First-principles data

Formula	Space group	Theory	Result
InScSn	Cmcm, orthorhombic	r2SCAN+rVV10	degree of elongation of the equilibrium particle shape 1.14; flatness of the crystal's equilibrium form 1.17; percentage area of the main crystallographic form in the equilibrium habit 37 %; mean specific surface energy of the Wulff polyhedron 1.02 J/m²; E_form (5 nm NP) -0.324 eV/atom; sphericity of the equilibrium crystal shape 0.93
(130) Ga₃ZnZr₃ surface	Cmcm, orthorhombic	r2SCAN	E_surf 1.71 J/m²